Computed values

Within a mean-field microkinetic model on rev-vdW-DF2 (worse than guessing on published processes), thermal Ir ALD on Ir(100) with (EtCp)Ir(CHD) as the precursor and N2H4 as the co-reactant (doses: 10 Pa for 2 s then 100 Pa for 10 s, with 5 s purges, chd: 1,3-cyclohexadiene) (remark: this model missed its lab check; the model has no sink for the precursor's carbon, so any that stays limits growth; no growth of Ir, with solid C favoured; that may be false, as this functional puts deposition too far uphill) is found to have a net Ir GPC at 100 °C of 0.00 atoms/nm², a net Ir GPC at 200 °C of 0.00 atoms/nm² and a net Ir GPC at 300 °C of 0.057 atoms/nm².